{"formula": "NbSi2", "sg": "P6222, hexagonal", "case": "Ag dissolved, rich limits set by the pure elements or spontaneous vacancies, ignoring other compounds", "xc": "PBEsol on r²SCAN geometries", "remark": "the same calculation in r2SCAN missed its lab check; this route is in doubt", "equilibrium activation energy for diffusion by the Nb vacancy mechanism, relative to its most stable site (Nb-rich limit) [eV]": 10.92, "activation energy for Nb-vacancy-mediated diffusion at equilibrium under Si-rich conditions, referenced to the most stable site [eV]": 6.54}
{"formula": "NbN", "sg": "P-6m2, hexagonal", "case": "Pt dissolved, rich limits set by the pure elements or spontaneous vacancies, ignoring other compounds", "xc": "optB86b-vdW on r²SCAN geometries", "remark": "the same calculation in r2SCAN missed its lab check", "equilibrium activation energy for diffusion by the Nb vacancy mechanism, relative to its most stable site (Nb-rich limit) [eV]": 5.92, "activation energy for N-vacancy-mediated diffusion at equilibrium under Nb-rich conditions, referenced to the most stable site [eV]": 6.55, "activation energy for Nb-vacancy-mediated diffusion at equilibrium under N-rich conditions, referenced to the most stable site [eV]": 3.25, "equilibrium activation energy for diffusion by the N vacancy mechanism, relative to its most stable site (N-rich limit) [eV]": 14.56}
{"formula": "Nb4N3", "sg": "I4/mmm, tetragonal", "case": "Si dissolved, rich limits set by the pure elements or spontaneous vacancies, ignoring other compounds", "xc": "PBEsol on r²SCAN geometries", "remark": "the same calculation in r2SCAN missed its lab check", "equilibrium activation energy for diffusion by the Nb vacancy mechanism, relative to its most stable site (Nb-rich limit) [eV]": 5.71, "activation energy for Nb-vacancy-mediated diffusion at equilibrium under N-rich conditions, referenced to the most stable site [eV]": 3.54}
{"formula": "Nb2N", "sg": "P-31m, trigonal", "case": "K dissolved, rich limits set by the pure elements or spontaneous vacancies, ignoring other compounds", "xc": "RPBE on r²SCAN geometries", "remark": "the same calculation in r2SCAN missed its lab check", "equilibrium activation energy for diffusion by the Nb vacancy mechanism, relative to its most stable site (Nb-rich limit) [eV]": 5.45, "activation energy for Nb-vacancy-mediated diffusion at equilibrium under N-rich conditions, referenced to the most stable site [eV]": 4.23}